First-principles data

Task: estimate the r2SCAN result for a (110)-oriented BaHgKSb surface (space group F-43m) (5.8 Å thin film).
Answer: ionization potential 3.02 eV

Task: estimate the vdW-DF2 result for a (010)-oriented Ag<sub>2</sub>GeS<sub>2</sub>Te surface (space group Imm2) (17.8 Å thin film).
Answer: ionization potential 5.38 eV

Task: estimate the optB88-vdW result for a (11-20)-oriented BaClNSr surface (space group R3m) (3.9 Å thin film).
Answer: ionization potential 2.78 eV

Q: What does LDA give for a (100)-oriented Ag<sub>2</sub>HgI<sub>2</sub>S surface (space group Cmc2<sub>1</sub>) (6.8 Å thin film)?
A: The ionization potential is 6.10 eV.

Task: estimate the r2SCAN+D3(BJ) result for a two-dimensional crystal of Al<sub>2</sub>Br<sub>3</sub>P<sub>3</sub>Si<sub>2</sub> (space group P31m) (number of layers: 4) (remark: doubtful).
Answer: ionization potential 6.37 eV

Q: What does HSE06 give for the (11-20) surface of K6O2Se (space group P-31m) (13.8 Å film)?
A: The ionization potential is 2.74 eV.

Task: estimate the rev-vdW-DF2 result for a (11-20)-oriented AuBa<sub>2</sub>IO<sub>2</sub> surface (space group R-3m) (10.8 Å thin film).
Answer: ionization potential 4.08 eV

Q: What does HSE06 give for the In2CuAsSe2 (1 0 0) surface (space group I-4m2) (4.2 Å film)?
A: The ionization potential is 5.41 eV.